Calculated properties

r2SCAN+D3(BJ) gives Bi4TeS5 in Pmn21 a ΔH_mix relative to Bi2S3 (Pnma) and Bi2Te3 (Pnma) of 28.64 meV per atom.